Simulation summary

Within DFT (PBE), YMgNi (Cmcm) is found to have an atomic volume of 21.5 Å³ per atom.